Simulation summary

crystal; symmetry; functional; result
GeSbS₃; R3m, rhombohedral; DFT (LDA); enthalpy of formation -0.30 eV/atom
CrYF₆; R3̄, rhombohedral; PET-OMat-S (machine-learned potential); volume 17.5 Å^3/atom